When N-terminated ε-TaN(10-11) with one Ta atom 0.6 Å below the surface replaced by As (arsenic relaxes away from the ideal site) is calculated with rev-vdW-DF2 (remark: this method missed its lab check on pure metals; metastable, as the impurity lies lower away from the site), the substitutional impurity formation energy (μ_As set by gaseous AsH3 minus 3/2 H2, μ_Ta by bulk solid Ta) is 0.81 eV.

We ran PBE0-D3(BJ)/SMD//B3LYP-D4 on Si-H oxidation of SiH2(OH)-H by H2O2(aq) (stepwise oxidative pathway, 1 M etchant, 3 added explicit waters) (remark: this method missed its lab check; the change with temperature is unreliable) and found that its log10 k (Eyring, per bond, k in s⁻¹, 80 °C, 1 M etchant) is -3.0.

We ran r2SCAN molecular dynamics on the recoil ejection of F from the surface of (-111) surface of monoclinic HfO2, hydroxylated with 2.3 terminal and 2.3 bridging OH groups per nm², after exchange of OH for F at 3.1 per nm² (8.337 eV F recoil perpendicular to and away from the surface, site 1.11 Å below the outermost atom, 2 F–Hf surface bonds, cell area 1.31 nm², 0 K, one run) (remark: the fragment may still share charge with the slab where its flight was stopped) and found that its mag. moment on the F (atomic spheres, 59.38 fs) is 0.34 μB.

We ran r2SCAN+rVV10//rev-vdW-DF2 on SiH2CH3* on Si-terminated CoSi2(111) at a preadsorbed EtCp coverage of 3.4 nm⁻² (supercell area of 1.49 nm²) (remark: the same calculation in rev-vdW-DF2 missed its lab check on clean surfaces; the layer has a lower arrangement that the search missed; the clean surface's cell may differ in width) and found that its change in adsorption energy relative to the clean surface (positive = weaker binding) is 0.41 eV.

We ran harmonic transition-state theory on r2SCAN+rVV10//rev-vdW-DF2 on the reaction Ni(acac)2* → Ni(acac)* + acac* on Al/Ni-terminated NiAl(110) precovered with 1.2 acac per nm² (1.64 nm² cell, acac: acetylacetonate) (remark: the same calculation in rev-vdW-DF2 missed its lab check on clean surfaces' barriers; the barrier may be far too high, as the path may not begin at the reactant's lowest pose; the path may rise further; only an estimate, as no saddle converged; may be too fast, as any rise to the separated fragments isn't counted) and found that its decadic logarithm of the forward rate coefficient in s⁻¹ at 200 °C is 5.2, its decadic logarithm of the forward rate coefficient in s⁻¹ at 300 °C is 6.8, its decadic logarithm of the forward rate coefficient in s⁻¹ at 400 °C is 7.9 and its log10 of the reactive sticking coefficient at 300 °C, neglecting site blocking by the layer is 0.0.

When Be_{B}–V_{N} in cubic BN (most stable configuration of each charge state) is calculated with DD-r2SCAN (remark: not checked against measurements), the Ω_rel at q = 0 is 0.5 Å3, the strain derivative of the formation energy in charge state 0 under tensile biaxial strain in the (001) plane is -19 meV/%, the strain derivative of the defect formation energy for uniaxial stress along [110] (tensile strain positive), charge state 0, minimum over defect orientations is -24 meV/% and the strain derivative of the defect formation energy for uniaxial stress along [110] (tensile strain positive), charge state 0, maximum over defect orientations is 5 meV/%.

When an O atom (neighbours Ga at 1.82 Å (which has 4 O), Ga at 1.91 Å (4 O), Ga at 2.00 Å (5 O)) in amorphous Ga2O3 (defect-free, quenched sample 5, 1 eV broadening, energy scale calibrated to ZnO's measured peak) is calculated with LAK with a full core hole on r2SCAN geometries (remark: not checked against measurements; a learned potential made the glass), the cross section at the 1st of 3 maxima in the O K-edge NEXAFS spectrum is 1.13 Mb, the peak absorption cross section at the oxygen K edge (2nd peak out of 3) is 0.92 Mb and the O K-edge NEXAFS cross section at the 3rd of 3 maxima is 0.57 Mb.

We ran r2SCAN+rVV10//rev-vdW-DF2 on Ni(CO) on Ni-terminated δ-Ni2Si(100) (b < a < c setting) with 15.3 Si nm⁻² preadsorbed (supercell area of 1.05 nm²) (remark: the same calculation in rev-vdW-DF2 missed its lab check on clean surfaces) and found that its formation energy relative to Ni(s), CH4(g), H2O(g) and H2(g) is 1.19 eV and its change in adsorption energy relative to the clean surface (positive = weaker binding) is -0.01 eV.

We ran ωB97M-V/SMD//B3LYP-D4 on the second intermediate in the aqueous cleavage of the Si-Si bond of SiH(OH)-SiH2 in the ring SiH(OH)(SiH2)5 (a cluster model of amorphous silicon) by HF2⁻ (3 further explicit waters, etchant at 1 mol/L, associative path; at this point: with the bond broken and a new group on the center) and found that its intrinsic atomic orbital partial charge on the central silicon atom is 1.27 e, its partial charge on the leaving silicon from intrinsic atomic orbital analysis is -0.30 e and its Si-F WBO (newly formed bond) is 0.58.

When an O atom (bonded to 4 Zn; 3.37 Å from the defect) at an O vacancy (charge 0; the missing O was bonded to 1 In and 3 Zn; nearest metals Zn at 1.7 Å, Zn at 1.9 Å, Zn at 2.0 Å, In at 2.6 Å and Zn at 3.1 Å) in amorphous In-Zn oxide (In:Zn = 1:5) is calculated with HSE06 on r2SCAN geometries (remark: such values missed their lab check; a learned potential made the glass; it may ionize in a larger cell), the ¹⁷O quadrupole coupling C_Q (eQV_zz/h) is -2.72 MHz.

When the reaction P=O + H2 → P(H)-OH of one molecule with one P=O bond in borophosphosilicate glass with three B and two P to 14 Si (modelled as Si28B6P4O75) (at one 1.45 Å bond picked as typical, with the attacked P bonded to O at 1.45, O at 1.56, O at 1.56 and O at 1.58 Å, and the double bond's O to 1 P, in the product) is calculated with r2SCAN+rVV10 (remark: the glass is a bond-switching model), the distance from the attacked P to the double bond's O is 1.60 angstrom, the internuclear distance r between the target phosphorus and the molecule's hydrogen atom that attacks it is 1.42 angstrom, the distance between the molecule's attacking and transferred hydrogen atoms is 2.96 angstrom and the length from the double bond's O to the transferred H is 0.97 angstrom.

When the band of the antisymmetric C-H stretch of CH3 bonded to N (mixed with the antisymmetric C-H stretch of CH3 bonded to Si; the higher in wavenumber of 2 such; 2 modes per cell) at the reacting site after the step SiMe2(NMe2)2 → SiMe2(NMe2)* + NMe2* on bare α-Al2O3(0001) (1.4 nm² cell) is calculated with r2SCAN+rVV10 (remark: such values missed their lab check in r2SCAN+rVV10; other bonds also changed, which the equation doesn't show; the product may have lower forms), the ω_harm (intensity-weighted mean) is 3129 cm-1, the Morse-corrected vibrational frequency is 2999 cm-1 and the harmonic wavenumber with deuterium substituted for hydrogen is 2320 cm-1.

When a C atom (in C2H5Zn; bonded to 2 H, C and Zn) of the adsorbed product of the step O-H* + ZnEt2 → O-ZnEt* + C2H6 on Si0.5Ge0.5(100) with every Si–Ge dimer saturated by OH (on Si) and H (on Ge), adjacent dimers in a row oppositely oriented (surface concentration Γ = 0.82 nm⁻²) is calculated with HSE06 ΔSCF on r2SCAN+rVV10 geometries (remark: its lab check passed, but had no case like this; one random arrangement of the alloy; the product may have lower forms), the C 1s core-level binding energy (CLBE, from the surface's pre-adsorption vacuum level, aligned to one measured peak) is 288.93 eV.

When the surface step NH3* + Cl* → NH2* + HCl* on an Rh(211) slab carrying 5.6 preadsorbed Cl atoms per nm² (supercell area of 1.07 nm²) is calculated with r2SCAN+rVV10//rev-vdW-DF2 (remark: the same calculation in rev-vdW-DF2 missed its lab check on clean surfaces' barriers; the layer rearranges into a higher form than its reference, and a lower one may exist; the slab's lower magnetic state isn't used), the activation barrier from reactants adsorbed at infinite separation is 1.81 eV and the reverse barrier referenced to the products adsorbed separately is 0.57 eV.

When ZrO2 in the antipolar Pbca structure, dual-substituted on the cation sublattice with 6.25% Sr and 12.5% Nb (fully relaxed, single Zr26Nb4Sr2O64 SQS) is calculated with DFT (PBEsol) (remark: not checked against measurements), the calculated VBM–CBM gap (counting any defect levels) is 2.61 eV.

When (111) cleavage with Ge replacing Si atoms at the fracture plane in Si (Fd-3m) (Ge areal density 3.9 nm⁻², i.e. 1 per 2 in-plane primitive cells, uncharged cell, interlayer spacing 2.36 Å at the cut) is calculated with r2SCAN meta-GGA, the unrelaxed E_sep (opening δ = 2.2 Å) is 2.956 J m⁻² and the unrelaxed W_sep at large separation is 3.093 J m⁻².